Computed values

With DFT (PBEsol), we obtain for SrMg₄Ag₅ (P4/mmm) a minimum optical phonon frequency ω_min at the Γ point (imaginary modes negative) of 45.07 cm⁻¹. Calculations on AgCuHgSiS₄ (I4̄) with PET-OMAD-S+D3(BJ) (machine-learned potential) yield a minimum optical phonon frequency ω_min at the Γ point (imaginary modes negative) of 29.60 cm⁻¹. With DFT (PBEsol), we obtain for LiAgAl₂Se₄ (I4̄) a minimum optical phonon frequency ω_min at the Γ point (imaginary modes negative) of 44.22 cm⁻¹, a mean high-frequency relative permittivity of 6.126, a directionally averaged long-wavelength refractive index of 2.475 and a birefringence Δn (ne − no) of -0.016. Calculations on Ti₂CoAl₃ (R3̄m) with SevenNet-l3i5 (machine-learned potential) yield a minimum optical phonon frequency ω_min at the Γ point (imaginary modes negative) of 59.93 cm⁻¹.